Compound	Symmetry	Case	Method	Remark	Result
HfZr₂GeO₈	Amm2, orthorhombic	-	r²SCAN+rVV10	doubtful	harmonic mean of the directional hole effective masses 1.703 mₑ
BaPbSn2O6	I4mm	on the lattice of BaPbTi2O6	revTPSS	-	electron band mass 0.27 mₑ